Computed values

wurtzite Al0.83Sc0.17N alloyed with Ga at 50% of the cation sites, cell and ions relaxed to zero stress, single Ga24Al16Sc8N48 SQS cell / r²SCAN+rVV10 (remark: this method missed its lab check) / electromechanical coupling factor kt²: 6.2 %
wurtzite AlN with Sc on 27.1% of the cation sites, (0001) film at 0% biaxial strain, one quasi-random Al35Sc13N48 cell / LDA (remark: the same calculation in r2SCAN+rVV10 missed its lab check) / electromechanical coupling factor kt²: 20.0 %
wurtzite AlN with Gd on 33.3% of the cation sites, (0001) film at +3% biaxial strain, one quasi-random Al32Gd16N48 cell / r²SCAN+rVV10 (remark: this method missed its lab check) / electromechanical coupling factor kt²: 15.4 %
wurtzite GaN with Mg on 8.33% of the cation sites and Zr on 8.33% of the cation sites, (0001) film at 0% biaxial strain, one quasi-random Ga40Mg4Zr4N48 cell / r²SCAN+rVV10 (remark: not checked against measurements) / electromechanical coupling factor kt²: 4.3 %
wurtzite-structure Al0.75Sc0.25N with 12.5% cation-site occupancy by silicon and 4.17% charge-compensating metal-site vacancies, cell and ions relaxed to zero stress, single Al28Sc12Si6N48 SQS cell / HSE06 (remark: the same calculation in r2SCAN+rVV10 missed its lab check) / electromechanical coupling factor kt²: 15.3 %
wurtzite ZnO alloyed with Na and In at 8.33% and 8.33% of the cation sites, respectively, cell and ions relaxed to zero stress, single Zn40Na4In4O48 SQS cell / r²SCAN+rVV10 (remark: not checked against measurements) / electromechanical coupling factor kt²: 11.6 %
wurtzite GaN alloyed with Li and P at 4.17% and 4.17% of the cation sites, respectively, cell and ions relaxed to zero stress, single Ga44Li2P2N48 SQS cell / LDA (remark: not checked against measurements) / electromechanical coupling factor kt²: 1.6 %
wurtzite AlN alloyed with Er at 41.7% of the cation sites, cell and ions relaxed to zero stress, single Al28Er20N48 SQS cell / r²SCAN+rVV10 (remark: this method missed its lab check) / electromechanical coupling factor kt²: 17.5 %
wurtzite ZnO alloyed with Mg at 16.7% of the cation sites, (0001) growth plane, -3% biaxial strain, disorder represented by a single quasi-random Zn40Mg8O48 supercell / PBEsol (remark: not checked against measurements) / electromechanical coupling factor kt²: 4.0 %
wurtzite Ga0.75Sc0.25N alloyed with Y at 4.17% of the cation sites, cell and ions relaxed to zero stress, single Ga34Sc12Y2N48 SQS cell / HSE06 (remark: not checked against measurements) / electromechanical coupling factor kt²: 8.8 %
wurtzite AlN alloyed with Sr and Si at 8.33% and 8.33% of the cation sites, respectively, cell and ions relaxed to zero stress, single Al40Sr4Si4N48 SQS cell / LDA (remark: the same calculation in r2SCAN+rVV10 missed its lab check) / electromechanical coupling factor kt²: 5.8 %
wurtzite AlN with Mg on 8.33% of the cation sites and Ti on 8.33% of the cation sites, (0001) film at -3% biaxial strain, one quasi-random Al40Mg4Ti4N48 cell / r²SCAN (remark: the same calculation in r2SCAN+rVV10 missed its lab check) / electromechanical coupling factor kt²: 3.5 %
wurtzite GaN alloyed with Mg and Ti at 8.33% and 8.33% of the cation sites, respectively, (0001) growth plane, +2% biaxial strain, disorder represented by a single quasi-random Ga40Mg4Ti4N48 supercell / PBEsol (remark: not checked against measurements) / electromechanical coupling factor kt²: 5.0 %
wurtzite AlN alloyed with Ca and Zr at 16.7% and 16.7% of the cation sites, respectively, (0001) growth plane, 0% biaxial strain, disorder represented by a single quasi-random Al32Ca8Zr8N48 supercell / LDA (remark: the same calculation in r2SCAN+rVV10 missed its lab check) / electromechanical coupling factor kt²: 14.7 %
wurtzite GaN in which Mg replaces 4.17% of the cations and O replaces 4.17% of the anions, cell and ions relaxed to zero stress, single Ga46Mg2N46O2 SQS cell / r²SCAN+rVV10 (remark: not checked against measurements) / electromechanical coupling factor kt²: 1.9 %
S-doped wurtzite ZnO (4.17% anion substitution), Zn48O46S2 supercell, zero stress / HSE06 (remark: not checked against measurements) / electromechanical coupling factor kt²: 6.8 %